DFT results

compound, case, functional, Ti-I distance (bond that the reaction breaks) [Å], Ti-I Mayer bond order (bond that the reaction breaks), H-S distance (bond that the reaction breaks) [Å], H-S Mayer bond order (bond that the reaction breaks), Ti-S distance (bond that the reaction forms) [Å], Ti-S Mayer bond order (bond that the reaction forms)
the reactant complex of the gas-phase protolysis TiI4 + CH3SH → Ti(CH3S)I3 + HI, singlet, ωB97X-D3(BJ), 2.55, 1.20, 1.34, 0.94, 2.62, 0.51